When the intermetallic Mg3VRh4(110) surface (space group P4/mmm) (thickness t = 10.8 Å) is calculated with PBEsol, the net magnetic moment is 0.00 μB/atom.